DFT results

formula & space group & method & cell volume per atom [Å^3/atom] \\
\hline
TiAgAl$_{2}$ & No. 225 & RPBE & 16.9 \\
PbHgS$_{2}$ & No. 160 & PBE & 31.4 \\